First-principles data

Task: estimate the vdW-DF-C09 result for Pd3Zn2Al in Cmmm, orthorhombic.
Answer: ΔEf -0.7 eV atom⁻¹

Q: What does optB86b-vdW give for TaZnAl2 in I-4m2, tetragonal?
A: The ΔEf is -0.2 eV atom⁻¹.

Q: What does HSE06 hybrid DFT give for InAsO4 in I41/amd, tetragonal (remark: doubtful: it includes the strain energy of another functional's geometry)?
A: The ΔEf is -1.4 eV atom⁻¹.
Experiment gives InAsO4 (phase not stated) a formation enthalpy of -233.8 kcal/mol (298 K).

Task: estimate the RPA@r²SCAN result for NaLiCdO2 in P3m1.
Answer: ΔEf -1.5 eV atom⁻¹

Task: estimate the HSE06 hybrid DFT result for HfZr2TiN4 in Pmm2, orthorhombic.
Answer: ΔEf -1.7 eV atom⁻¹

Q: What does PET-OMat-S (machine-learned potential) give for TaRuIrAl in Pmmm?
A: The ΔEf is -0.6 eV atom⁻¹.

Q: What does SOGGA give for Ba2SrLaO4 in C2/m, monoclinic?
A: The ΔEf is -2.7 eV atom⁻¹.

Task: estimate the RPA@r²SCAN result for RbLi2F3 in Immm, orthorhombic.
Answer: ΔEf -3.1 eV atom⁻¹

Q: What does r2SCAN meta-GGA give for In6P3SbAs2 in Cm, monoclinic?
A: The ΔEf is -0.3 eV atom⁻¹.

Task: estimate the GGA-PBEsol result for InGaAlN3 in Pmm2.
Answer: ΔEf -0.6 eV atom⁻¹

Q: What does MACE-MPA-0 (machine-learned potential) give for Hf5ZrC2 in C2/m, monoclinic?
A: The ΔEf is -0.4 eV atom⁻¹.

Q: What does PET-OMat-S (machine-learned potential) give for AlB4P4Sb in I-4, tetragonal?
A: The ΔEf is -0.2 eV atom⁻¹.

Q: What does HSE06 hybrid DFT give for Rb2CaCd2O4 in C2/m (remark: doubtful: it includes the strain energy of another functional's geometry)?
A: The ΔEf is -1.5 eV atom⁻¹.

Task: estimate the GGA-PBEsol result for Li2ZnSi in F-43m, cubic.
Answer: ΔEf -0.3 eV atom⁻¹

Task: estimate the HSE06 hybrid DFT result for TaV2N3 in P4/mmm.
Answer: ΔEf -0.6 eV atom⁻¹

Q: What does PET-MAD-S 1.6 (machine-learned potential) give for CaMg2P2 in P-3m1, trigonal?
A: The ΔEf is -1.1 eV atom⁻¹.

Task: estimate the GGA-PBEsol result for CaLaCu4 in Imm2, orthorhombic.
Answer: ΔEf -0.1 eV atom⁻¹

Task: estimate the PET-MAD-S 1.6 (machine-learned potential) result for BaSrCa2Sn2 in Pmn21, orthorhombic.
Answer: ΔEf -0.8 eV atom⁻¹

Task: estimate the r2SCAN meta-GGA result for Sn2In2Te5 in Cm, monoclinic.
Answer: ΔEf -0.3 eV atom⁻¹

Task: estimate the PET-OMAD-S (machine-learned potential) result for ZrSn in P4/mmm, tetragonal.
Answer: ΔEf -0.5 eV atom⁻¹

Q: What does HSE06 hybrid DFT give for Cs4Pt2S2TeSe in Cm?
A: The ΔEf is -1.0 eV atom⁻¹.

Q: What does WC give for VNi2Zn in P4/mmm, tetragonal?
A: The ΔEf is -0.2 eV atom⁻¹.

Q: What does GGA-PBEsol give for Mg5TiAl2 in C222, orthorhombic?
A: The ΔEf is 0.0 eV atom⁻¹.

Task: estimate the PET-OMat-S (machine-learned potential) result for HfPtNiGa in P-6m2, hexagonal.
Answer: ΔEf -0.8 eV atom⁻¹

Task: estimate the RPA@r²SCAN result for AlRhPdZn in F-43m, cubic.
Answer: ΔEf -0.8 eV atom⁻¹

Q: What does optB88-vdW give for RbCd3ZnPAs2 in Pmm2?
A: The ΔEf is -0.3 eV atom⁻¹.

Task: estimate the r²SCAN+rVV10 result for SrSnC in P4/nmm, tetragonal.
Answer: ΔEf 0.2 eV atom⁻¹

Task: estimate the PET-OMAD-S (machine-learned potential) result for Ta4Au in I4/m, tetragonal.
Answer: ΔEf 0.0 eV atom⁻¹

Q: What does vdW-DF-cx give for HfTiCu in P4/nmm, tetragonal (remark: doubtful: it includes the strain energy of another functional's geometry)?
A: The ΔEf is -0.1 eV atom⁻¹.

Q: What does HSE06 hybrid DFT give for ZrGa2Al in I-4m2, tetragonal?
A: The ΔEf is -0.6 eV atom⁻¹.

Task: estimate the LDA+SOC result for MgCdSnS3 in P3m1, trigonal (remark: doubtful: it includes the strain energy of another functional's geometry).
Answer: ΔEf -0.9 eV atom⁻¹

Q: What does TM give for W2MoNi in P4/mmm, tetragonal?
A: The ΔEf is 0.2 eV atom⁻¹.